Compound; System; Theory; Remark; ΔIP vs. bare film (bulk VBM reference, mean of both surfaces) [eV]
a free-standing (100) film of 6 cation layers cut from non-polar orthorhombic (Pbcn) ZrO2; indexed on a 5.0 × 5.6 × 5.2 Å cell, with 1 HF taken up on each face per 29 Å² cell; one-shot HSE06 on r2SCAN+rVV10 orbitals and geometries; "not checked against measurements; the Pbcn crystal isn't quite a minimum; the bare film is only metastable; sensitive to the arrangement of H"; 0.57